Computed values

We ran MACE-MPA-0 (machine-learned potential) on MgCu2-type ScAl2 (at the lattice parameters of UAl2) and found that its lowest zone-centre optic mode frequency (negative when imaginary) is 149.1 cm-1.
When C4H10Br2CuN10 (space group P-1) (at a pressure of 4 GPa) is calculated with r2SCAN+D3(BJ), the lowest zone-centre optic mode frequency (negative when imaginary) is 71.20 cm-1.